First-principles data

[rev-vdW-DF2] Rh(PF3) adsorbed on Rh(111) with an P precoverage of 6.0 nm⁻², 1.01 nm² of surface per periodic cell: Bader net charge Q_ads = 0.00 e, work function shift upon adsorption = 0.09 eV, ω_max of the adsorbate (harmonic) = 833 cm^-1
[r2SCAN+rVV10] BCl3 adsorbed on clean zinc-blende ZnS(110), undissociated, 0.82 molecules/nm²: sum of the net atomic Bader charges over the adsorbate = -0.13 e, adsorption-induced change in vacuum level, ΔE_vac = 0.31 eV